Relaxed structures from a DFT study of B on Ga's site at the Sb core of the 30° Shockley partial in GaSb (F-43m)

They can include metastable forms and reference structures, such as a clean host or a free molecule. Learned potentials proposed many of the starting structures, and made any amorphous part.

The defect in the dipole's cell (BGa287Sb288), relaxed in r2SCAN:
576
Lattice="23.1983 -21.2788 1.0439 21.9976 21.2788 -0.9209 0 0 17.3492" pbc="T T T"
Sb 13.515 10.154 -0.38
Ga 31.079 11.105 -0.318
Sb 18.592 6.625 -0.196
Sb 26.131 6.632 -0.168
Ga 21.102 7.505 -0.163
Ga 28.626 7.522 -0.225
Sb 21.083 10.164 -0.179
Sb 28.597 10.179 -0.233
Ga 16.036 11.038 -0.246
Ga 23.591 11.05 -0.176
Sb 16.067 13.706 -0.217
Ga 26.108 14.602 -0.175
Ga 18.651 3.967 -0.121
Ga 26.201 3.976 -0.107
Sb 23.605 13.709 -0.139
Ga 18.588 14.588 -0.147
Sb 18.659 17.249 -0.055
Sb 26.156 17.258 -0.095
Ga 23.834 0.433 0.045
Ga 21.18 18.15 -0.032
Ga 16.217 0.433 0.115
Ga 29.066 -3.101 0.265
Ga 13.957 -3.045 0.341
Sb 31.697 -7.516 0.437
Sb 34.228 -3.885 0.435
Sb 13.678 -0.381 0.395
Ga 11.553 -6.626 0.487
Ga 34.213 -6.573 0.538
Sb 11.502 -3.978 0.479
Sb 9.071 -7.536 0.633
Ga 6.664 -3.134 0.748
Ga 36.773 -3.042 0.931
Sb 6.871 -0.476 0.914
Ga 4.392 0.451 1.021
Sb 44.578 -0.461 1.192
Ga 42.107 0.449 1.258
Sb 4.599 3.11 1.303
Sb 36.935 -0.396 1.415
Ga 7.148 3.979 1.371
Sb 7.196 6.642 1.482
Ga 37.318 4.058 1.625
Sb 37.356 6.697 1.66
Ga 9.737 7.476 1.695
Sb 34.832 3.221 1.828
Ga 32.361 7.581 1.795
Sb 32.339 10.222 1.818
Ga 12.259 11.085 1.756
Sb 12.37 2.73 1.932
Sb 14.778 6.562 1.875
Sb 29.887 6.644 1.932
Sb 17.297 10.146 1.934
Ga 27.349 11.065 1.946
Ga 14.812 3.879 1.977
Ga 29.948 3.986 2.003
Sb 22.374 6.629 2.012
Ga 17.296 7.475 1.957
Ga 24.876 7.513 2.001
Sb 24.85 10.171 1.988
Ga 19.813 11.037 1.985
Sb 19.839 13.702 2.024
Sb 27.355 13.721 1.981
Ga 22.351 14.595 2.036
Sb 32.521 -0.439 2.129
Sb 19.939 3.092 2.066
Sb 27.463 3.091 2.064
Ga 22.44 3.972 2.076
Sb 22.416 17.256 2.127
Ga 24.928 18.159 2.095
Sb 25.128 -0.454 2.209
Sb 17.602 -0.445 2.234
Ga 20.088 0.44 2.21
Ga 27.621 0.434 2.167
B 12.568 0.396 2.332
Sb 20.265 -18.164 2.386
Ga 22.772 -17.268 2.35
Sb 22.839 -14.611 2.436
Ga 25.352 -13.729 2.447
Ga 22.831 -6.642 2.441
Sb 22.767 -3.986 2.367
Ga 17.727 -3.096 2.381
Ga 25.271 -3.109 2.374
Ga 17.85 -13.7 2.496
Sb 25.374 -11.069 2.478
Sb 17.852 -11.048 2.519
Ga 20.353 -10.174 2.475
Ga 27.892 -10.195 2.525
Sb 20.328 -7.519 2.454
Sb 27.881 -7.533 2.496
Ga 15.302 -6.639 2.524
Sb 15.241 -3.988 2.463
Sb 30.354 -3.987 2.477
Ga 32.863 -3.058 2.53
Ga 12.838 -10.171 2.631
Sb 12.808 -7.522 2.639
Ga 30.399 -6.65 2.578
Sb 32.95 -11.118 2.69
Sb 35.478 -7.511 2.742
Ga 10.35 -3.03 2.689
Ga 34.808 0.707 2.664
Ga 7.852 -6.649 2.83
Sb 7.885 -4.002 2.9
Ga 38.008 -6.661 2.983
Sb 38.065 -3.998 3.074
Ga 8.208 0.46 3.057
Ga 40.613 -3.131 3.164
Sb 3.107 -0.449 3.175
Sb 10.645 -0.488 3.304
Ga 0.62 0.451 3.263
Sb 40.883 -0.475 3.409
Ga 38.416 0.392 3.518
Sb 8.404 3.088 3.559
Sb 38.541 3.083 3.736
Ga 36.108 7.582 3.838
Ga 10.996 3.81 3.923
Sb 11.008 6.518 3.882
Ga 33.628 4.178 3.986
Sb 33.589 6.787 3.976
Ga 13.509 7.479 4.008
Sb 13.516 10.163 3.952
Ga 31.092 11.07 4.016
Sb 18.597 6.63 4.141
Ga 28.633 7.523 4.108
Sb 28.598 10.175 4.103
Ga 16.035 11.048 4.089
Sb 16.06 13.718 4.121
Sb 16.17 3.08 4.17
Sb 31.209 3.095 4.156
Ga 18.669 3.976 4.218
Ga 26.202 3.969 4.228
Sb 26.138 6.627 4.167
Ga 21.106 7.51 4.172
Sb 21.086 10.168 4.155
Ga 23.592 11.054 4.159
Sb 23.606 13.713 4.195
Ga 18.582 14.592 4.194
Ga 26.11 14.608 4.162
Sb 26.163 17.267 4.244
Sb 13.784 -0.357 4.296
Ga 31.279 0.411 4.307
Sb 23.709 3.086 4.255
Sb 18.645 17.254 4.294
Ga 21.166 18.153 4.306
Sb 28.809 -0.457 4.389
Sb 21.373 -0.449 4.381
Ga 16.324 0.432 4.377
Ga 23.864 0.432 4.367
Sb 24.012 -18.162 4.511
Ga 26.54 -17.274 4.522
Sb 19.004 -3.984 4.547
Ga 21.498 -3.103 4.522
Ga 19.022 -17.269 4.571
Sb 19.087 -14.61 4.647
Sb 26.607 -14.613 4.617
Ga 21.589 -13.725 4.611
Sb 21.604 -11.066 4.641
Ga 24.112 -10.186 4.642
Sb 24.092 -7.528 4.619
Ga 26.604 -6.655 4.649
Ga 19.068 -6.637 4.619
Sb 26.545 -3.997 4.566
Ga 29.053 -3.105 4.609
Ga 13.96 -3.041 4.589
Ga 29.134 -13.737 4.685
Sb 29.163 -11.07 4.709
Ga 16.6 -10.168 4.697
Sb 16.572 -7.519 4.677
Sb 14.108 -11.059 4.772
Ga 31.692 -10.196 4.831
Sb 31.701 -7.514 4.773
Sb 11.526 -4.042 4.839
Sb 34.245 -3.887 4.769
Ga 11.581 -6.679 4.853
Ga 34.22 -6.575 4.871
Sb 9.085 -7.563 4.972
Ga 6.666 -3.097 5.095
Ga 36.813 -3.085 5.246
Sb 6.871 -0.431 5.21
Ga 34.891 0.702 5.178
Ga 4.387 0.453 5.352
Sb 44.535 -0.456 5.538
Ga 42.049 0.448 5.632
Sb 4.592 3.112 5.646
Sb 37.172 -0.466 5.699
Ga 7.138 3.988 5.722
Sb 7.192 6.647 5.823
Ga 37.343 4.065 5.912
Sb 37.364 6.701 5.982
Ga 9.74 7.46 6.016
Sb 34.872 3.201 6.076
Ga 12.257 11.084 6.092
Sb 12.311 3.019 6.197
Sb 14.797 6.603 6.207
Ga 32.354 7.583 6.182
Sb 32.34 10.219 6.18
Ga 14.839 3.931 6.294
Ga 29.939 3.986 6.304
Sb 22.373 6.625 6.347
Sb 29.88 6.643 6.273
Ga 17.314 7.497 6.294
Ga 24.874 7.505 6.334
Sb 17.305 10.161 6.267
Sb 24.84 10.16 6.324
Ga 19.82 11.042 6.321
Ga 27.339 11.041 6.283
Sb 27.33 13.693 6.319
Sb 32.741 -0.381 6.413
Sb 19.947 3.09 6.403
Sb 27.456 3.088 6.405
Ga 22.445 3.969 6.415
Sb 19.843 13.703 6.357
Ga 22.353 14.594 6.371
Ga 24.918 18.158 6.428
Sb 17.626 -0.454 6.545
Ga 20.108 0.438 6.531
Ga 27.574 0.431 6.546
Sb 22.411 17.253 6.458
Sb 25.095 -0.459 6.568
Ga 12.561 0.389 6.602
Sb 20.252 -18.163 6.728
Ga 22.763 -17.267 6.69
Sb 22.763 -3.988 6.706
Ga 17.743 -3.104 6.708
Ga 25.266 -3.113 6.713
Sb 22.834 -14.609 6.776
Ga 17.857 -13.699 6.827
Ga 25.349 -13.724 6.785
Sb 25.374 -11.063 6.816
Ga 20.354 -10.173 6.812
Sb 20.326 -7.519 6.792
Sb 27.889 -7.522 6.835
Ga 15.312 -6.624 6.84
Ga 22.828 -6.644 6.78
Sb 15.246 -3.962 6.752
Sb 30.377 -3.963 6.81
Sb 17.854 -11.049 6.856
Ga 27.894 -10.187 6.867
Ga 30.411 -6.632 6.913
Ga 32.892 -3.019 6.853
Sb 32.951 -11.128 7.021
Ga 12.86 -10.234 6.965
Sb 12.853 -7.602 6.964
Sb 35.472 -7.512 7.082
Ga 10.327 -3.256 7.092
Ga 7.824 -6.702 7.157
Sb 7.826 -4.064 7.242
Ga 38 -6.659 7.331
Sb 38.044 -3.992 7.439
Ga 40.586 -3.117 7.511
Sb 3.087 -0.451 7.491
Ga 7.948 0.455 7.488
Ga 0.618 0.456 7.575
Sb 10.315 -0.671 7.71
Sb 40.765 -0.451 7.79
Ga 38.277 0.487 7.946
Sb 8.399 3.071 7.902
Sb 38.507 3.149 8.087
Sb 10.989 6.562 8.243
Ga 36.118 7.548 8.18
Ga 10.983 3.873 8.295
Ga 33.641 4.01 8.3
Sb 33.625 6.666 8.303
Ga 13.51 7.486 8.346
Sb 13.516 10.167 8.289
Ga 28.623 7.509 8.449
Sb 28.592 10.162 8.441
Ga 16.038 11.045 8.425
Ga 31.076 11.079 8.355
Sb 16.165 3.078 8.499
Sb 31.174 3.118 8.484
Ga 18.665 3.975 8.55
Sb 18.601 6.632 8.477
Sb 26.128 6.626 8.507
Ga 21.109 7.508 8.509
Sb 21.083 10.166 8.494
Ga 23.589 11.047 8.497
Sb 16.066 13.711 8.455
Sb 23.594 13.706 8.535
Ga 18.587 14.59 8.525
Ga 26.095 14.595 8.501
Ga 31.398 0.473 8.557
Sb 23.708 3.084 8.596
Ga 26.201 3.971 8.568
Sb 18.652 17.251 8.617
Sb 26.129 17.25 8.582
Ga 21.17 18.152 8.638
Sb 21.349 -0.451 8.732
Sb 28.903 -0.45 8.692
Ga 16.434 0.435 8.723
Ga 23.834 0.429 8.719
Sb 24.01 -18.16 8.847
Sb 13.982 -0.474 8.756
Ga 19.016 -17.262 8.915
Ga 26.534 -17.265 8.859
Sb 19 -3.988 8.887
Sb 26.55 -3.988 8.904
Ga 21.493 -3.104 8.861
Ga 29.064 -3.103 8.942
Sb 19.078 -14.602 8.991
Sb 26.606 -14.607 8.954
Ga 21.583 -13.72 8.951
Ga 29.136 -13.74 9.031
Sb 21.602 -11.061 8.982
Sb 29.163 -11.072 9.05
Ga 16.594 -10.17 9.031
Ga 24.111 -10.182 8.982
Sb 16.565 -7.514 9.01
Sb 24.094 -7.523 8.959
Ga 19.064 -6.641 8.96
Ga 26.608 -6.649 8.987
Ga 14.028 -3.131 8.956
Sb 14.11 -11.09 9.124
Sb 31.697 -7.517 9.11
Sb 34.229 -3.883 9.109
Ga 31.692 -10.2 9.163
Ga 11.611 -6.814 9.161
Ga 34.213 -6.572 9.211
Sb 11.617 -4.205 9.159
Sb 9.077 -7.568 9.306
Ga 6.622 -3.118 9.434
Ga 36.775 -3.04 9.604
Sb 6.668 -0.447 9.616
Ga 4.228 0.474 9.72
Sb 44.565 -0.459 9.853
Ga 42.097 0.45 9.926
Sb 4.574 3.116 9.988
Sb 36.941 -0.394 10.088
Ga 7.143 3.96 10.075
Sb 7.189 6.629 10.169
Ga 37.319 4.059 10.304
Sb 37.355 6.699 10.345
Ga 9.725 7.484 10.377
Ga 12.258 11.086 10.431
Sb 12.362 3.024 10.523
Sb 34.832 3.221 10.504
Sb 14.81 6.624 10.542
Ga 32.359 7.569 10.471
Sb 32.342 10.206 10.493
Ga 14.865 3.961 10.631
Sb 29.884 6.636 10.609
Ga 17.324 7.509 10.631
Sb 17.308 10.17 10.608
Ga 27.34 11.045 10.618
Sb 10.357 -0.686 10.7
Sb 19.94 3.09 10.742
Sb 27.459 3.087 10.741
Ga 29.945 3.979 10.68
Sb 22.372 6.626 10.687
Ga 24.872 7.506 10.676
Sb 24.841 10.161 10.663
Ga 19.821 11.049 10.66
Sb 19.836 13.709 10.698
Sb 27.335 13.696 10.651
Ga 22.345 14.594 10.712
Sb 32.523 -0.44 10.805
Ga 27.609 0.43 10.847
Ga 22.438 3.97 10.751
Sb 22.395 17.253 10.801
Ga 24.899 18.153 10.77
Sb 17.639 -0.454 10.929
Sb 25.111 -0.454 10.895
Ga 12.742 0.409 10.934
Ga 20.111 0.439 10.899
Ga 22.763 -17.265 11.025
Sb 22.759 -3.983 11.048
Sb 20.258 -18.164 11.061
Sb 22.836 -14.608 11.111
Ga 25.35 -13.726 11.124
Sb 20.32 -7.515 11.136
Ga 22.825 -6.64 11.12
Sb 15.271 -3.998 11.133
Ga 17.752 -3.106 11.055
Ga 25.265 -3.109 11.052
Ga 17.846 -13.692 11.175
Sb 25.373 -11.067 11.154
Sb 17.845 -11.037 11.201
Ga 20.349 -10.17 11.154
Ga 27.892 -10.194 11.207
Sb 27.881 -7.533 11.174
Ga 15.319 -6.65 11.195
Sb 30.355 -3.99 11.154
Ga 32.863 -3.059 11.206
Ga 12.861 -10.243 11.315
Sb 12.855 -7.614 11.326
Ga 30.4 -6.655 11.255
Ga 10.359 -3.275 11.292
Ga 34.812 0.707 11.338
Sb 32.945 -11.112 11.366
Sb 35.477 -7.51 11.416
Ga 7.83 -6.693 11.495
Sb 7.844 -4.053 11.56
Ga 38.008 -6.66 11.657
Sb 38.064 -3.997 11.749
Ga 8.098 0.399 11.743
Ga 40.612 -3.13 11.84
Sb 3.012 -0.457 11.87
Ga 0.549 0.457 11.951
Sb 40.887 -0.475 12.087
Ga 38.419 0.391 12.196
Sb 8.451 3.03 12.231
Sb 38.539 3.082 12.415
Ga 36.11 7.581 12.532
Ga 11.017 3.86 12.63
Sb 11 6.553 12.577
Sb 13.517 10.171 12.628
Ga 33.628 4.178 12.664
Sb 33.589 6.787 12.656
Ga 13.514 7.49 12.685
Ga 31.091 11.064 12.687
Sb 16.155 3.082 12.842
Sb 31.209 3.095 12.833
Sb 18.598 6.63 12.815
Sb 26.135 6.625 12.843
Ga 21.106 7.507 12.848
Ga 28.63 7.52 12.783
Sb 21.084 10.165 12.831
Sb 28.596 10.171 12.777
Ga 23.589 11.049 12.834
Ga 16.037 11.054 12.766
Sb 16.059 13.723 12.798
Ga 26.101 14.598 12.833
Sb 23.704 3.085 12.933
Ga 18.658 3.973 12.889
Ga 26.197 3.967 12.905
Sb 23.599 13.707 12.869
Ga 18.582 14.594 12.872
Sb 26.147 17.254 12.908
Ga 31.279 0.411 12.981
Sb 18.642 17.254 12.972
Ga 21.162 18.153 12.988
Sb 28.808 -0.459 13.063
Sb 21.347 -0.446 13.094
Ga 16.357 0.433 13.071
Ga 23.844 0.431 13.059
Sb 23.999 -18.161 13.188
Ga 19.019 -17.268 13.247
Ga 26.528 -17.267 13.206
Sb 18.995 -3.977 13.243
Sb 26.542 -3.996 13.242
Ga 21.491 -3.099 13.207
Sb 13.89 -0.453 13.202
Sb 19.084 -14.608 13.324
Sb 26.603 -14.609 13.296
Ga 21.586 -13.724 13.288
Sb 21.601 -11.065 13.318
Ga 24.109 -10.186 13.319
Sb 24.09 -7.527 13.296
Ga 26.602 -6.653 13.325
Ga 19.061 -6.631 13.307
Ga 14.005 -3.107 13.292
Ga 29.051 -3.106 13.284
Ga 29.137 -13.748 13.374
Sb 29.164 -11.078 13.389
Ga 16.594 -10.151 13.384
Sb 16.56 -7.496 13.379
Sb 34.246 -3.89 13.445
Sb 14.109 -11.061 13.484
Ga 31.693 -10.205 13.517
Sb 31.702 -7.521 13.452
Ga 11.588 -6.712 13.478
Ga 34.22 -6.579 13.549
Sb 11.562 -4.082 13.486
Sb 9.085 -7.572 13.636
Ga 6.644 -3.111 13.759
Ga 36.814 -3.088 13.923
Sb 6.787 -0.45 13.921
Ga 34.894 0.701 13.853
Ga 4.32 0.453 14.011
Sb 44.521 -0.457 14.241
Ga 42.038 0.447 14.322
Sb 4.594 3.102 14.315
Sb 37.175 -0.468 14.376
Ga 7.167 3.93 14.398
Sb 7.202 6.606 14.499
Ga 37.343 4.063 14.595
Sb 37.365 6.701 14.67
Ga 9.743 7.441 14.73
Sb 10.221 -0.615 14.82
Sb 34.873 3.2 14.753
Ga 12.256 11.077 14.775
Sb 12.351 3.004 14.877
Sb 14.803 6.618 14.883
Sb 29.881 6.649 14.949
Ga 32.354 7.593 14.858
Sb 17.308 10.167 14.944
Sb 32.338 10.231 14.859
Ga 14.845 3.954 14.976
Ga 29.939 3.991 14.979
Sb 22.369 6.624 15.024
Ga 17.317 7.505 14.968
Ga 24.871 7.506 15.01
Sb 24.842 10.162 14.999
Ga 19.823 11.045 14.997
Ga 27.34 11.048 14.956
Sb 19.846 13.705 15.034
Sb 27.337 13.7 14.987
Ga 22.357 14.596 15.048
Sb 32.743 -0.382 15.086
Sb 19.933 3.09 15.081
Sb 27.456 3.09 15.08
Ga 22.435 3.967 15.09
Sb 22.42 17.255 15.135
Ga 24.929 18.158 15.102
Sb 25.097 -0.458 15.246
Ga 20.05 0.437 15.249
Ga 27.575 0.433 15.221
Sb 17.546 -0.439 15.302
Sb 20.249 -18.164 15.404
Ga 22.759 -17.268 15.369
Sb 22.761 -3.988 15.386
Ga 17.722 -3.089 15.402
Ga 25.264 -3.111 15.391
Ga 12.555 0.379 15.389
Sb 22.833 -14.61 15.452
Ga 17.855 -13.696 15.505
Ga 25.348 -13.725 15.465
Sb 25.375 -11.064 15.491
Sb 17.852 -11.045 15.536
Ga 20.353 -10.171 15.491
Ga 27.894 -10.186 15.541
Sb 20.323 -7.518 15.473
Sb 27.89 -7.522 15.508
Ga 22.826 -6.643 15.457
Sb 30.378 -3.964 15.484
Sb 15.224 -3.935 15.505
Ga 32.892 -3.02 15.527
Ga 15.291 -6.598 15.553
Ga 30.411 -6.633 15.588
Ga 10.309 -3.096 15.639
Sb 32.951 -11.141 15.713
Ga 12.843 -10.177 15.659
Sb 12.815 -7.532 15.665
Sb 35.471 -7.517 15.761
Ga 7.832 -6.689 15.821
Sb 7.853 -4.053 15.887
Ga 37.999 -6.661 16.01
Sb 38.044 -3.994 16.117
Ga 8.186 0.39 16.13
Ga 40.586 -3.12 16.192
Sb 3.111 -0.454 16.19
Ga 0.635 0.452 16.272
Sb 40.762 -0.454 16.478
Ga 38.275 0.483 16.626
Sb 8.436 3.03 16.588
Sb 38.51 3.142 16.764
Sb 11.008 6.492 16.945
Ga 36.111 7.57 16.858
Ga 11.024 3.768 17.018
Ga 33.642 4.015 16.975
Sb 33.624 6.673 16.979
Ga 13.505 7.468 17.031
Ga 31.403 0.476 17.229
Sb 16.143 3.081 17.183
Sb 31.176 3.122 17.158
Sb 23.708 3.087 17.27
Sb 21.348 -0.451 17.411
Sb 28.91 -0.448 17.362
Sb 24.017 -18.163 17.52
Ga 26.543 -17.274 17.532
Ga 21.487 -3.105 17.54
Ga 19.017 -17.265 17.592
Sb 26.61 -14.614 17.628
Ga 21.585 -13.723 17.627
Sb 24.098 -7.525 17.631
Ga 19.058 -6.637 17.638
Sb 18.991 -3.983 17.57
Sb 26.554 -3.988 17.576
Sb 19.081 -14.605 17.663
Ga 29.14 -13.746 17.694
Sb 21.605 -11.064 17.655
Sb 29.164 -11.076 17.718
Ga 16.591 -10.167 17.71
Ga 24.113 -10.183 17.656
Sb 16.559 -7.513 17.697
Ga 26.61 -6.648 17.659
Sb 14.097 -11.06 17.805
Ga 31.691 -10.198 17.843
